- (001)-oriented silicon with a clean 2×1 surface, reaction SiH3Cl(g) → SiH2Cl* + H* (dissociative adsorption) at facing atoms of two dimer rows (bare Si and bare Si), slab area 2.36 nm² per cell: r²SCAN+rVV10 (remark: this method missed its lab check on barriers) transition-state energy above the adsorbed reactants 0.06 eV, TS energy relative to isolated reactants -0.42 eV, ΔE‡_rev 1.46 eV, largest energy rise from any state to any later state along the reaction coordinate 0.06 eV
- H-terminated Si(001)-(2×1) with one subsurface P atom directly below the reaction site, reaction Si3H8(g) + H* → SiH3* + Si2H6(g) (exchange with a surface group; the molecule's Si atom gives one of its own H atoms to the leaving group, and takes the surface's) at a surface Si atom, periodic surface cell, 2.36 nm²: rev-vdW-DF2//r²SCAN+rVV10 (remark: not checked against measurements; its electronic state is in doubt; other bonds change too) transition-state energy relative to the adsorbed state 1.55 eV, E_TS relative to separated reactants 1.10 eV, reverse activation barrier measured from the adsorbed final state 1.66 eV, overall activation energy, largest rise from any state to a later one, with desorption included 1.55 eV
- Si42C10O64 model of amorphous silicon oxycarbide containing 9 at.% carbon and no hydrogen, reaction Si-O + NH3 → Si-NH2 + H-O of one molecule with one Si-O bond, for one representative 1.66 Å Si–O bond, attacked Si coordinated by 3 O and 1 C, leaving O by 2 Si, Si–O–Si angle 129°: rev-vdW-DF2 on r²SCAN+rVV10 geometries (remark: barely checked against measurements; the glass is a bond-switching model; other bonds change too; probably about 0.2 eV too low, to judge by coupled cluster on molecules; includes the molecule's move from another atom, where it may react more easily) energy barrier relative to the most stable pre-reaction complex at the bond 2.06 eV
- amorphous Al2O3 with 7.2 OH per nm², reaction PH2(tBu) → PH(tBu)* + H* (PH2(tBu) = (tert-butyl)phosphine), 1.11 nm² cell: r²SCAN+rVV10 (remark: this method missed its lab check on barriers; one patch of a glass that a learned potential made; the slab has a lower form) ΔE‡ (from the adsorbed state) 2.56 eV, E_TS relative to the separated reactants 1.62 eV